When NaBi5Ta4O18 (010) (Cm) is calculated with r2SCAN, the surface energy is 0.8 J/m².
We ran r2SCAN on Pb8PdSn7Te16 (110) (Cm) and found that its surface energy is 0.3 J/m².
When Ti2Ga2Al (310) (P4/m) is calculated with r2SCAN, the surface energy is 1.7 J/m².
We ran r2SCAN on ZrTi4N6 (001) (Cmcm) and found that its surface energy is 1.9 J/m².